rigid-ion Morse (force field) predicts that the (001) facet of Ba$_2$MgO$_3$ [C2/c, no. 15] (12.5 Å thick film) has an E$_{surf}$ of 0.91 J/m^2. r2SCAN+SOC gives the (001) facet of ScIrAl$_2$ [Cmcm, no. 63] (14.0 Å thick film) an E$_{surf}$ of 1.71 J/m^2. optPBE-vdW predicts that the (110) surface of CaLaNiCu [Amm2] (7.1 Å film) (remark: doubtful: it includes the strain energy of another functional's geometry) has an E$_{surf}$ of 0.85 J/m^2. GGA-PBEsol predicts that the (11$\bar{2}$0) facet of ZrTi$_2$VN$_4$ [R$\bar{3}$m, no. 166] (4.5 Å thick film) has an E$_{surf}$ of 2.81 J/m^2.